DFT results

At the MACE-MPA-0 (machine-learned potential) level, Fe9PtPd2 [P4/mmm] (-1% biaxial strain in the (001) plane) shows a strain energy per atom of 0.602 meV atom⁻¹ and a ⟨σ$_∥$⟩ (tension positive) of -0.845 GPa.

According to PET-OMat-S (machine-learned potential), C40 VSi2 [P6422] (-3% biaxial strain in the (10-10) plane) has a strain energy per atom of 33.73 meV atom⁻¹ and a ⟨σ$_∥$⟩ (tension positive) of -14.72 GPa.

At the DFT-PBEsol level, SiP$_2$O$_7$ [#176] (+1% biaxial strain in the (0001) plane) shows a strain energy per atom of 0.644 meV atom⁻¹ and a ⟨σ$_∥$⟩ (tension positive) of 1.406 GPa.

According to vdW-DF-cx, Li4PCl [R-3m] (-4.5% biaxial strain in the (0001) plane) has a strain energy per atom of 20.59 meV atom⁻¹ and a ⟨σ$_∥$⟩ (tension positive) of -4.237 GPa.